Calculations on the etch step *HfF + HF(g) → *HfF-F + H (on 1 O) (HF splitting its H-F bond; once the site has reacted with 1 HF) on bare monoclinic HfO2(001) (1.06 nm² cell) with r2SCAN+rVV10 (remark: the surface is metastable, as it has a lower form) yield a zero-point energy correction to the pre-reaction adsorption energy of 0.07 eV and a change in zero-point energy from the separated reactants to the product of 0.12 eV.